DFT results

Task: estimate the SevenNet-0 (machine-learned potential) result for Rb<sub>2</sub>ZnO<sub>2</sub> (No. 139).
Answer: lowest optical phonon at the zone centre (negative if imaginary) 65.59 cm⁻¹

Task: estimate the HSE06+D3(BJ) result for WSCl<sub>4</sub> (No. 2) (pressure: 2 GPa).
Answer: lowest optical phonon at the zone centre (negative if imaginary) 58.24 cm⁻¹

Task: estimate the SevenNet-0 (machine-learned potential) result for Mg<sub>3</sub>NbIr<sub>4</sub> (No. 123).
Answer: lowest optical phonon at the zone centre (negative if imaginary) 56.13 cm⁻¹

Task: estimate the DFT-r2SCAN result for Lu4Ir2AgAuC2 (I4/mmm) (+2.25% shear strain between [100] and [001]).
Answer: lowest optical phonon at the zone centre (negative if imaginary) -28.31 cm⁻¹